Task: estimate the GGA-PBEsol result for YScSb [No. 129].
Answer: bulk modulus B 76 GPa

Q: What does SG4 give for VTa3C3Si [No. 160] (on the lattice of ZrTa3C3Si)?
A: The calculated band gap is 0.00 eV.